DFT results

[r2SCAN+U] CrO(SO4) (space group C2/c, #15): energy of formation = -1.69 eV/atom
[DFT-r2SCAN] RbNi2S3 (space group R-3m, #166): energy of formation = -0.75 eV/atom
[DFT-r2SCAN] TiCo3B2 (space group P6/mmm, #191): energy of formation = -0.37 eV/atom
[r2SCAN+U+rVV10] LiFeMoI6 (space group P312, #149): energy of formation = -0.67 eV/atom
[r2SCAN+U] CsK2CoF6 (space group P-1, #2): energy of formation = -2.76 eV/atom
[DFT-PBE] GdO(OH) (space group P2_1/m, #11): energy of formation = -2.58 eV/atom
[r2SCAN+rVV10] SrTc2As2 (space group I4/mmm): energy of formation = -0.57 eV/atom
[DFT-r2SCAN] Ni9In5 (space group P-6m2, #187): energy of formation = -0.11 eV/atom
[r2SCAN+rVV10] BaMnBiH (space group R-3m, #166): energy of formation = -0.51 eV/atom
[DFT-PBE] LiCuCl2 (space group I-42d, #122): energy of formation = -1.14 eV/atom
[DFT-r2SCAN] Na3Ru2O6 (space group Cm, #8): energy of formation = -1.44 eV/atom
[DFT-r2SCAN] Bi2MoO6 (space group I-42m, #121): energy of formation = -1.64 eV/atom
[DFT-r2SCAN] YPt4Ga (space group P-6m2, #187): energy of formation = -0.80 eV/atom
[optB86b-vdW] ilmenite AgSbO3: energy of formation = -1.05 eV/atom
[DFT-PBE] Pb3SiO5 (space group P-1, #2): energy of formation = -1.62 eV/atom
[DFT-PBE] ZnIn2S4 (space group Cm): energy of formation = -0.58 eV/atom